DFT results

[LDA] W4Mo in C2/m, (100) surface, 19.3 Å film (remark: doubtful: it includes the strain energy of another functional's geometry): surface energy = 4.1 J/m2